First-principles data

According to MS-B86bl, ZrHfGeO6 (space group I4mm, tetragonal) (remark: doubtful: it includes the strain energy of another functional's geometry) has a ΔEf of -2.42 eV/atom. At the GGA-PBEsol level, RuIr3S8 (space group R-3, rhombohedral) shows a ΔEf of -0.49 eV/atom. At the GGA-PBEsol level, Mg2GeO4 (space group Cmc21) shows a ΔEf of -2.36 eV/atom. According to HSE, GaNbZrC (space group P3m1, trigonal) has a ΔEf of -0.79 eV/atom. At the RPA@PBEsol level, GaFeMn2 (space group P4/mmm, tetragonal) (remark: doubtful: it includes the strain energy of another functional's geometry) shows a ΔEf of -0.06 eV/atom. According to r2SCAN+rVV10, AgNi4Ca2P3 (space group P-4m2, tetragonal) has a ΔEf of -0.68 eV/atom. According to HSE, Cu3Pt2Mo3 (space group R32, rhombohedral) has a ΔEf of 0.16 eV/atom. According to HSE, ZnCa2Sb2 (space group C2/m, monoclinic) has a ΔEf of -0.80 eV/atom. At the OFR2 level, Mn2LuBaO6 (space group P4/mmm, tetragonal) shows a ΔEf of -2.54 eV/atom. At the r²SCAN level, Pb2Sr3O7 (space group I4/mmm, tetragonal) shows a ΔEf of -2.07 eV/atom. According to DFT-LDA, V2WHf2Se10 (space group P-3m1, trigonal) (remark: doubtful) has a ΔEf of -0.83 eV/atom. At the MACE-MPA-0 (machine-learned potential) level, SnCu2O4 (space group C2/m, monoclinic) shows a ΔEf of -1.03 eV/atom. At the SOGGA level, LaIr2In2 (space group I4/mmm) shows a ΔEf of -0.21 eV/atom. According to r2SCAN+rVV10, NbWTe4 (space group Cmm2, orthorhombic) has a ΔEf of -0.29 eV/atom. At the HSE level, Pt2YB2C (space group I4/mmm, tetragonal) shows a ΔEf of -0.73 eV/atom. According to SevenNet-l3i5 (machine-learned potential), Al2Sr4C (space group I4_1/amd, tetragonal) has a ΔEf of 0.14 eV/atom. At the r²SCAN level, TaSi3C4 (space group Amm2, orthorhombic) shows a ΔEf of -0.04 eV/atom. According to optB86b-vdW, PtNb2 (space group P4/nmm, tetragonal) (remark: doubtful: it includes the strain energy of another functional's geometry) has a ΔEf of -0.38 eV/atom. At the MACE-MPA-0 (machine-learned potential) level, Ag2AuCu5 (space group Imma) shows a ΔEf of 0.05 eV/atom. According to RPA@r2SCAN, B2 LaSb has a ΔEf of -1.04 eV/atom. Experiment gives LaSb (NaCl type, Fm-3m) a formation enthalpy of -70.8 kcal/mol, or -1.54 eV/atom. According to RPA@r2SCAN, Al2InScN4 (space group P4/mmm, tetragonal) has a ΔEf of -0.97 eV/atom. According to GGA-PBEsol, CaCu2SiS3Se (space group Cm, monoclinic) has a ΔEf of -0.84 eV/atom. At the PET-OMat-S (machine-learned potential) level, SmS2 (space group Pbcm) (remark: doubtful: it includes the strain energy of another functional's geometry) shows a ΔEf of -1.68 eV/atom. At the HSE level, In2Ce (space group Cmmm, orthorhombic) shows a ΔEf of -0.82 eV/atom. At the HSE level, PbCu4GeS4Se2 (space group Cm, monoclinic) (remark: doubtful: it includes the strain energy of another functional's geometry) shows a ΔEf of -0.33 eV/atom. At the r2SCAN+SOC level, ScAlSi2 (space group P-3m1) shows a ΔEf of -0.37 eV/atom. According to SevenNet-l3i5 (machine-learned potential), CdCu2Se4 (space group I4_1/a, tetragonal) (remark: doubtful: it relaxed to a cell whose proportions differ from the given one's by over 8%) has a ΔEf of -0.14 eV/atom. According to PET-OMat-S (machine-learned potential), GaAl2P3 (space group Immm, orthorhombic) has a ΔEf of -0.23 eV/atom. According to r²SCAN, GaInNAs (space group Pmm2, orthorhombic) has a ΔEf of -0.11 eV/atom. According to HSE, Ta5Se4 (space group I4/m, tetragonal) has a ΔEf of -0.60 eV/atom. According to GGA-PBEsol, YTaN2O (space group Ima2) has a ΔEf of -2.02 eV/atom. According to r²SCAN, CuNb2Hf (space group P4/mmm, tetragonal) has a ΔEf of 0.11 eV/atom.